First-principles data

We ran rev-vdW-DF2 on P(OMe)3 adsorbed on bare Cu(111) (coverage 1.14 per nm², intact) and found that its shortest bond from adsorbate P to surface Cu is 2.22 Å.